First-principles data

At the DFT-r2SCAN level, CrMnSb₂O₈ in #65 (remark: not the ground state) shows a net magnetic moment of 0.6 μB/atom. At the DFT-r2SCAN level, a neutral Au antisite on the Sr site in Sr₂PtAuN in #123 (30-atom supercell, referenced to the pure elements) shows a formation energy of 3.0 eV. According to WC, a (112̄0) slab of BaZrPd₂Sb₂ in #164 (slab thickness = 4.6 Å) has a calculated band gap of 0.3 eV. At the r2SCAN+SOC level, a neutral Sc monovacancy (8-fold site) in Sc₄AgZnGa₂ in #166 (32-site supercell) shows a density of states within about 0.4 eV of the Fermi level of 0.649 states/eV per atom. According to DFT-HSE06, a neutral Pt vacancy in Mg2PtPd in Cmmm (32-atom cell, from the pure elements) (remark: doubtful: it includes the strain energy of another functional's geometry) has a formation energy of 2.4 eV. According to DFT-r2SCAN, Cl substituting for P (next to 4 Hf and 2 Sc) in Sc₃Hf₅P₈ in #166 (doped with 6.25% chlorine) has a density of states within about 0.4 eV of the Fermi level of 0.344 states/eV per atom. At the PBEsol+U level, a (010) slab of Li₂UBr₆ in #12 (slab thickness = 11.7 Å) shows a net magnetic moment of 0.2 μB/atom. According to rMS-RPBEl, a neutral Ga monovacancy (next to 4 N) in InGa₂N₂As in #156 (48-site supercell) has a largest spin moment on one atom of 0.173 μB. According to DFT-PBEsol, MgPb2S3 in P-3m1 (remark: without LO-TO splitting) has a highest zone-center phonon frequency of 279 cm-1. According to DFT-r2SCAN, Hg2Zn3S4Se in I-4m2 has a calculated widest gap near the Fermi level of 1.030 eV and a calculated gap between filled and empty levels of 1.030 eV. According to DFT-PBEsol, Y2ScIn3Se6 in C2/m has a formation energy of -1.3 eV/atom. According to DFT-r2SCAN, Y₂NbIr₄Si₃ in #115 has a lattice constant a of 4.087 Å and a lattice constant c of 10.37 Å. At the DFT-HSE06 level, a (100) slab of HgZnTe₂ in #33 (slab thickness = 3.8 Å) shows an electron affinity of 3.5 eV. According to SCAN+rVV10, YPt₄GaAl₂ in #166 has a density of states within about 0.4 eV of the Fermi level of 0.220 states/eV per atom. At the sX-LDA level, Mo substituting for Ge in half-Heusler TiPtGe in #216 (doped with 25% molybdenum) (remark: doubtful: the moment doesn't fit the electron count, so bands are partly filled on this k-mesh) shows a calculated gap between filled and empty levels of 0.000 eV, a net spin moment of the cell of 2.25 μB and a largest spin moment on one atom of 2.735 μB. At the HISS level, a (110)-oriented slab of Ti₂TaMo₃ (≈9-Å-thick layer) shows a work function of 4.8 eV. According to DFT-HSE06, a (010) slab of double perovskite LiLa₂NbO₆ (slab thickness = 11.5 Å) has a calculated smallest direct gap of 4.844 eV. According to r2SCAN+rVV10, a (112̄0) slab of TiCu₂Al₄ in #160 (slab thickness = 5.6 Å) has a density of states within about 0.2 eV of the Fermi level of 0.476 states/eV per atom. At the DFT-HSE06 level, Y6Pd3In22Sn2 in P1 (close pair) (remark: doubtful: it includes the strain energy of another functional's geometry) shows an interaction energy of the pair (negative for attraction) of 0.130 eV. According to rVV10, a sheet of SnZnSSe in P3m1 (3 layers) has a cleavage energy of 0.4 J/m2. At the MACE-MPA-0 (machine-learned potential) level, Rh₃GeBi₂ in #36 shows a formation energy of -0.3 eV/atom. At the r2SCAN+SOC level, La₂Zn₂Al₃ in #63 shows a density of states within about 0.4 eV of the Fermi level of 0.518 states/eV per atom. According to DFT-PBEsol, a (110)-oriented slab of Hf₅In₃ (~11 Å thick ({100} of the parent cubic lattice), outermost In replaced by Ga) has a density of states within about 0.2 eV of the Fermi level of 1.011 states/eV per atom. At the r2SCAN-L level, a neutral H interstitial in CaBi2O6 in P42/mnm (36-atom cell) shows a calculated gap between filled and empty levels of 0.000 eV.